Calculated properties

CaThV2O8 [I-4m2] by r2SCAN shifted to the HSE06 gap → direct absorption edge (α = 1 μm⁻¹) 4.77 eV, calculated offset of the absorption onset above the band gap 0.21 eV, direct absorption edge (α = 10 μm⁻¹) 5.16 eV, direct contribution to the absorption coefficient at 589 nm 0.00 per μm, ideal solar cell efficiency for a 0.5 μm thick absorber with direct absorption only 0.0 %
triclinic Sr22Nb10O47 [P1, No. 1] by r2SCAN meta-GGA → formation energy relative to the convex hull 57 meV per atom, atomisation energy per atom 6.12 eV/atom, density 4.90 g/cm³
SrY2Si2S8 [Cc] by r2SCAN meta-GGA → shear modulus 14.5 GPa, elastic modulus (E) 39.4 GPa, Poisson's ratio σ 0.35, density 3.20 g/cm³, B 43.9 GPa, A^U 1.4
monoclinic CuAl2(P2O7)2 [P21/c, No. 14] by r2SCAN meta-GGA → m_e* (DOS) 18 m₀, conduction-band effective DOS at 300 K 1.9e+21 cm^-3, separation between the lowest conduction band and the next one of the same spin 3.80 eV, hole effective mass 9.1 m₀, valence band DOS mass 6.6 m₀, effective density of states for holes at T = 300 K 4.3e+20 cm^-3
orthorhombic Fe2Se [Cmcm, No. 63] by r2SCAN+rVV10 → average net Bader charge per Fe atom 0.29 e, average net Bader charge per Se atom -0.58 e
Sr2NiScPO3 [P4/nmm] by r2SCAN meta-GGA → average volume of strontium atoms by Bader partitioning 17.1 Å3, average volume of nickel atoms by Bader partitioning 12.8 Å3, average volume of scandium atoms by Bader partitioning 8.6 Å3, average volume of phosphorus atoms by Bader partitioning 22.5 Å3, average volume of oxygen atoms by Bader partitioning 15.3 Å3
orthorhombic Pt6Zn5Si [Immm, No. 71] by r2SCAN meta-GGA → shortest Pt–Si bond length 2.53 Å, shortest Pt–Zn bond length 2.60 Å
tetragonal Y4ZnIn3 [P4/mmm, No. 123] by r2SCAN meta-GGA → interband part of Im ε(ω) at a photon energy of 3 eV 13, interband part of Im ε(ω) at a photon energy of 5 eV 5.5
orthorhombic SrAu3 [Pnma, No. 62] by r2SCAN meta-GGA → average net Bader charge per Sr atom 1.47 e, average net Bader charge per Au atom -0.49 e
orthorhombic TaWSi [Pnma, No. 62] by r2SCAN meta-GGA → density of electronic states at ε_F 0.53 per eV per atom
CaCoFeF6 [P42nm] by r2SCAN+U → width of the fully spin-polarized energy window below the VBM 1.28 eV, E_CBM(opposite spin) − E_CBM 0.66 eV
monoclinic K2MgHfTe4 [P2/m, No. 10] by r2SCAN+rVV10 → average volume of potassium atoms by Bader partitioning 22.1 Å3, average volume of magnesium atoms by Bader partitioning 6.8 Å3, average volume of hafnium atoms by Bader partitioning 15.3 Å3, average volume of tellurium atoms by Bader partitioning 47.3 Å3